Simulation summary

| compound | space group | method | result | experimental value |
|---|---|---|---|---|
| ordered K$_{0.5}$Li$_{0.5}$F | P4/nmm | HSE06 hybrid DFT | computed minimum direct band gap 9.14 eV | - |
| CaCuO2 | Cmmm | r2SCAN+U | computed bandgap energy 1.37 eV | CaCuO2 (P4/mmm): band gap = 1.5 eV |
| Pt$_{5}$Te$_{4}$ | P2$_{1}$/c | r2SCAN+rVV10 | density ρ 12.72 g cm⁻³; energy relative to the most stable decomposition products 6 meV/atom; cohesive energy (E$_{coh}$) 4.83 eV per atom; electronic DOS g(E$_{F}$) 0.32 per eV per atom | - |
| Mn$_{3}$W(PO$_{4}$)$_{6}$ | R3 | r2SCAN+U | magnetization M 0.09 Bohr magnetons per atom | - |